Crystal; Space group; Case; Functional; Result; observed
InSeH; P-1; -; rVV10; cell volume per atom 23.9 A^3/atom; -
BaLa2Au; P4mm, no. 99; -; r²SCAN; ΔH_f -0.36 eV atom⁻¹; -
AlBiO2; C2/m, no. 12; -; r²SCAN; cell volume per atom 13.7 A^3/atom; -
NiCuSb2; P-3m1, no. 164; -; LDA; ΔH_f -0.17 eV atom⁻¹; -
SrAuAs; P63/mmc, no. 194; -; PET-OMAD-S (machine-learned potential); "Voigt–Reuss–Hill shear modulus 35.75 GPa; Young's modulus (Voigt–Reuss–Hill average) 90.07 GPa; elastic stiffness coefficient c11 144.7 GPa; elastic stiffness coefficient c12 56.53 GPa; elastic stiffness coefficient c13 31.05 GPa; elastic stiffness coefficient c33 75.26 GPa"; -
monoclinic digallium trisulfide; Cc, no. 9; +1.2% biaxial strain parallel to (001); HSE; calculated VBM–CBM gap 2.94 eV; unstrained Ga2S3 (Cc): band gap = 2.8 eV
CrB4; Immm; -1.6% biaxial strain in the (001) plane; GGA-PBEsol; "electronic density of states near the Fermi level (within about 0.2 eV) 0.083 states/eV per atom; strain energy per atom 8.161 meV atom⁻¹; avg. in-plane stress (+ = tension) -11.72 GPa"; -
L12 Ni3Ge; -; (111) plane strained biaxially by -4.5%, remaining dimensions unchanged; MS-PBEl; calculated VBM–CBM gap 0.00 eV; -
ZrRu2Si; Fm-3m; at 3 GPa; EV93; calculated VBM–CBM gap 0.33 eV; -
Na2H2ClF3; Pm; +1.5% biaxial strain in the (001) plane; HSE; "length of lattice vector a 4.999 Å; b lattice parameter 3.701 Å; c-axis length 6.624 Å; ρ_calc 1.903 g cm⁻³; mean nearest-neighbour distance 1.467 Å; shortest Na–X distance (X in the first shell) 2.251 Å"; -
AgInZrSe3; P21/m; -; r²SCAN; calculated VBM–CBM gap 0.63 eV; -
BaPdSi2; R-3m, no. 166; -; SOGGA11; "ab-plane ρ × λ 15.81 10⁻¹⁶ Ω m²; c-axis resistivity scaling figure of merit (ρ_0λ) 41.97 10⁻¹⁶ Ω m²"; -